r2SCAN with a full core hole run on InGaZnO₄ in the amorphous phase, O atom (neighbours Ga at 1.87 Å (which has 4 O), Zn at 1.93 Å (4 O), In at 2.08 Å (5 O); 2.76 Å from the defect) at an O vacancy (charge +2; the missing O was bonded to 2 In and 1 Zn; nearest metals Zn at 2.0 Å, In at 2.1 Å, In at 2.3 Å, Zn at 2.7 Å and Zn at 3.1 Å) (remark: such values missed their lab check; a learned potential made the glass) finished: ΔE_onset (O K-edge XAS, relative to the same atom without the defect) = -0.15 eV, change in oxygen K-edge X-ray absorption centroid energy from that of the same atom without the defect = -0.11 eV